PBE+D3(BJ) predicts that a 2D form of α-stannous oxide (number of layers: 2) has a cleavage energy Ecl of 0.57 J/m^2.
rev-vdW-DF2 gives a 2D form of rhombohedral germanium monoselenide (No. 160) (number of layers: 2) a cleavage energy Ecl of 0.73 J/m^2.
MACE-MPA-0+D3(BJ) (machine-learned potential) predicts that a 2D form of Al1 In1 S3 (No. 8) (number of layers: 1) has a cleavage energy Ecl of 0.32 J/m^2.
PET-MAD-S 1.6+D3(BJ) (machine-learned potential) gives a 2D form of Se1 Te1 W1 (No. 12) (number of layers: 2) a cleavage energy Ecl of 0.42 J/m^2.